First-principles data

Task: estimate the vdW-DF2 result for the (100) surface of CaMgCu (Pbcm) (11.4 Å film).
Answer: work function φ 1.9 eV